DFT results

With r2SCAN meta-GGA, we obtain for the point defect Cu(Se)⁰ in CuMn2InSe4 (space group I-42m, no. 121) (supercell of 32 atoms) a computed E_gap (HOMO-LUMO) of 0.000 eV.
With HSE06 hybrid DFT, we obtain for Mn substituting for Al in GaAlNP (space group Pmn21) (25% Mn) a computed E_gap (HOMO-LUMO) of 0.000 eV, a total magnetization of the cell of 4 Bohr magnetons and a largest single-site spin moment (m_max) of 3.927 Bohr magnetons.
With LAK, we obtain for the point defect Te(Sb) (site 3 of 3) in In4AlSb5 (space group I-4m2, no. 119) (dopant: Te, 20%) a computed E_gap (HOMO-LUMO) of 0.000 eV.
Calculations on the point defect Nb(W) in WSi2O6 (space group C2/c, no. 15) (1 out of 4) with OFR2 (remark: doubtful: a missing or small moment may come from starting with too little spin, or none) yield a computed E_gap (HOMO-LUMO) of 0.000 eV.
With WC, we obtain for SrRuOsO6 (space group P312) (remark: doubtful) a computed E_gap (HOMO-LUMO) of 0.081 eV.
With r2SCAN+D3(BJ)-ATM, we obtain for the point defect Ir(Nb) in barium metaniobate (space group Pbam, no. 55) (1 out of 8) a computed E_gap (HOMO-LUMO) of 0.336 eV.
Calculations on titanium(III) chloride (space group C2/c, no. 15) with HSE06+D3(BJ) yield a computed E_gap (HOMO-LUMO) of 1.941 eV and a largest single-site spin moment (m_max) of 0.866 Bohr magnetons.
Calculations on the point defect Ag(Zn) in BaZn2B2O6 (space group P-1, no. 2) (1 out of 6) with DD-RSH-CAM yield a computed E_gap (HOMO-LUMO) of 3.824 eV, a total magnetization of the cell of 1 Bohr magnetons and a largest single-site spin moment (m_max) of 0.546 Bohr magnetons.